Computed values

According to RPBE//rev-vdW-DF2, the formation of COOH* and H* from HCOOH* on the Ru(0001) slab with Cp preadsorbed at a surface density of 1.9 nm⁻² (slab cell with a surface area of 1.59 nm²) has an energy barrier for the surface reaction from the adsorbed initial state of 0.54 eV and an E_a of the reverse step, with the products adsorbed apart as the reference of 1.24 eV.